When monoclinic ordered ZrSe0.5Te0.25S1.25 (Cm, no. 8) is calculated with vdW-DF-cx (remark: doubtful: it includes the strain energy of another functional's geometry), the mixing enthalpy with respect to Pm Zr2SeTe3 and Pm Zr2SeS3 is 10.91 meV per atom.